Computed values

| Formula | Case | Functional | Remark | Result |
|---|---|---|---|---|
| amorphous HfO₂ surface at a coverage of 6.7 F atoms per nm² | B atom (bonded to 3 F, and to O of the surface) of intact adsorbed BF3, areal coverage of 0.84 per square nanometer | PBEsol ΔSCF on r2SCAN+rVV10 geometries | not checked against measurements; one small patch, and a learned potential made the glass; the surface is metastable, as it has a lower form | core-level B 1s binding-energy shift (relative to B bonded to 3 F in gaseous BF3) -3.03 eV |
| Be-doped layered hexagonal ZnO (25% of cation sites, layers held flat) | Zn₃₆Be₁₂O₄₈ SQS supercell, one configuration, coherent with wurtzite (0001) at +2% biaxial strain | LDA | not checked against measurements | lattice constant a 3.115 Å; lattice constant c 4.746 Å |